Computed values

SevenNet-l3i5 (machine-learned potential) run on CsIrSe2 (R3m) finished: ΔHf = -0.54 eV per atom
HSE06 run on CdBi2SiN4 (I-42m), at 10 GPa finished: volume = 14.9 Å^3/atom
PBEsol run on ordered Al0.8Ga0.2As (Imm2) (remark: without LO-TO splitting) finished: highest-frequency Γ mode without LO–TO splitting = 361 cm-1
MS-B86bl run on TaNi5 (Cmmm) finished: volume = 11.5 Å^3/atom
PBEsol run on SrPtGe3 (I4mm), at 5 GPa finished: average DOS within approximately ±0.2 eV of the Fermi level = 0.309 states/eV per atom
r²SCAN+D3(BJ) run on uzonite (As4S5), at 4 GPa finished: frequency of the lowest Γ-point optical mode (negative values denote imaginary frequencies) = 38.89 cm-1
LDA run on HfNb2N (P4/nmm), +3% biaxial strain in the (001) plane (remark: doubtful: the average over energy may be far from the value at the Fermi level itself, and can even change the other way) finished: average DOS within approximately ±0.2 eV of the Fermi level = 0.666 states/eV per atom
PBEsol run on RhAl3 (P6_3/mmc) finished: bulk modulus K = 144 GPa
PBEsol+D3(BJ) run on LiBeP (P4/nmm), +1.5% uniaxial strain along [001], other dimensions held finished: electron effective mass = 0.31 mₑ
r2SCAN run on SnCu (P6/mmm) finished: ρ = 7.901 g/cm^3, average distance from each atom to its closest neighbor = 2.716 Å, a = 5.380 Å, lattice constant c = 4.585 Å, minimum distance from Sn to any other atom = 2.690 Å
LDA run on Rh2ZnGe (P4/mmm) finished: average DOS within approximately ±0.2 eV of the Fermi level = 0.371 states/eV per atom, average Fermi velocity = 4.545 10⁵ m/s
HSE06 run on zinc-blende CoN, -4.5% uniaxial strain along [110], other dimensions held (remark: without LO-TO splitting) finished: highest-frequency Γ mode without LO–TO splitting = 749 cm-1
PBEsol run on Sr2P2O7 (C2/m) finished: hole eff. mass (directional harmonic avg.) = 2.675 mₑ, Hill-averaged shear modulus GH = 25.52 GPa, E_VRH = 69.35 GPa, Poisson's ratio (Voigt–Reuss–Hill average) = 0.358, longitudinal acoustic velocity (polycrystalline average) = 5.675 km s⁻¹
r²SCAN+rVV10 run on CrAu2Pd (P4/mmm) finished: volume = 15.9 Å^3/atom
PBEsol run on SnPbGe7Si (Cm) finished: ΔHf = 0.10 eV per atom
HSE06 run on K2RuO2F (P-3m1) (remark: doubtful: the result may have an error that comes from the set-up or the analysis) finished: frequency of the lowest Γ-point optical mode (negative values denote imaginary frequencies) = -188.3 cm-1
rigid-ion Morse (force field) run on TiGeO4 (I-4m2), -3.6% biaxial strain in the (110) plane finished: energy difference ΔE with respect to the unstrained lattice = 33.10 meV per atom, average of the two in-plane principal stresses (tension taken as positive) = -14.18 GPa
PBEsol run on ordered Mg0.5Zn0.5Te (Pmc2_1), +1.2% biaxial strain in the (100) plane finished: energy difference ΔE with respect to the unstrained lattice = 2.023 meV per atom, average of the two in-plane principal stresses (tension taken as positive) = 0.884 GPa
r²SCAN+SOC run on Y3CuZn2 (P4/mmm) finished: volume = 22.0 Å^3/atom
r²SCAN+D3(BJ) run on HfSnS2Te2 (P3m1), +3% uniaxial strain along [11-20], other dimensions held finished: average DOS within approximately ±0.2 eV of the Fermi level = 0.155 states/eV per atom, energy difference ΔE with respect to the unstrained lattice = 6.780 meV per atom, stress along the uniaxial loading direction (positive for tension) = 2.577 GPa
r2SCAN run on Hg3AsClI2 (Pm) finished: electron effective mass = 0.10 mₑ
r²SCAN+D3(BJ) run on Hf3S2Se3Te (P3m1), -2.4% biaxial strain in the (0001) plane finished: average DOS within approximately ±0.2 eV of the Fermi level = 0.165 states/eV per atom, energy difference ΔE with respect to the unstrained lattice = 12.87 meV per atom, average of the two in-plane principal stresses (tension taken as positive) = -3.344 GPa
SevenNet-l3i5 (machine-learned potential) run on Ti2Ta5W (C2) finished: ΔHf = 0.00 eV per atom
r²SCAN+D3(BJ) run on As4S7 (P-1) (remark: doubtful) finished: hole eff. mass (directional harmonic avg.) = 0.472 mₑ
PET-OMat-S (machine-learned potential) run on Ca2AuBi (Fm-3m), -2.25% biaxial strain in the (001) plane, other dimensions held finished: energy difference ΔE with respect to the unstrained lattice = 9.280 meV per atom, average of the two in-plane principal stresses (tension taken as positive) = -2.487 GPa
MACE-MPA-0 (machine-learned potential) run on TiPdAu (I4mm) (remark: without LO-TO splitting) finished: highest-frequency Γ mode without LO–TO splitting = 204 cm-1
vdW-DF3-opt1 run on BaAl2Se2Te2 (Cccm) finished: volume = 31.6 Å^3/atom
PBEsol run on BaPdTe2 (I-4m2) finished: volume = 29.8 Å^3/atom
PBEsol on HSE06 bands + SOC run on zinc-blende ZnS, +0.5% biaxial strain in the (111) plane finished: mean mobility of electrons over crystal directions at 300 K = 433.0 cm²/(V s), 300 K electron mobility averaged within the strain plane = 436.0 cm²/(V s), μn (300 K, normal to strain plane) = 426.9 cm²/(V s), one-third of the trace of the hole mobility tensor at 300 K = 47.46 cm²/(V s), ⟨μh⟩ in the strained plane (300 K) = 32.01 cm²/(V s), 300 K hole mobility in the direction normal to the strained plane = 78.38 cm²/(V s) [experiment: unstrained ZnS (cubic, F-43m): electron mobility = 165 cm²/(V s) (300 K), hole mobility = 0.001 m²/(V s) (298 K)]
r2SCAN run on InAl3N3As (R3m), +1.5% biaxial strain in the (0001) plane (remark: doubtful) finished: energy difference ΔE with respect to the unstrained lattice = 4.427 meV per atom
PET-OMAD-S (machine-learned potential) run on ScHf2Cu3 (P4/mmm) (remark: without LO-TO splitting) finished: highest-frequency Γ mode without LO–TO splitting = 209 cm-1
PET-OMAD-S (machine-learned potential) run on HgSiN2 (I-42d) finished: Hill-averaged shear modulus GH = 58.25 GPa, E_VRH = 157.7 GPa, C11 = 231.7 GPa, C12 = 175.1 GPa, C13 = 145.1 GPa, C33 = 226.2 GPa